Simulation summary

FePd3B4 (Pmm2, orthorhombic) (parallel spin configuration) was studied in PBEsol, where its lattice constant a equals 3.079 Å, its lattice constant b equals 3.208 Å, its lattice constant c equals 7.729 Å, its density equals 9.100 g/cm³ and its mean distance to the nearest neighbour equals 2.020 Å.
Within r2SCAN+D3(BJ), In4Te2SeS (R3m) (+0.75% biaxial strain in the (0001) plane) is found to have an energy relative to the unstrained cell of 0.790 meV/atom and a mean in-plane stress, positive in tension of 0.526 GPa.
LaY2Co2B2O3 (I4/mmm) (+1% biaxial strain in the (001) plane, other dimensions held) was studied in PBEsol, where its density of states within about 0.2 eV of the Fermi level equals 0.354 states/eV per atom, its energy relative to the unstrained cell equals 2.935 meV/atom and its mean in-plane stress, positive in tension equals 3.978 GPa.
hexagonal Ni2In was studied in PBEsol, where its density of states within about 0.2 eV of the Fermi level equals 0.681 states/eV per atom.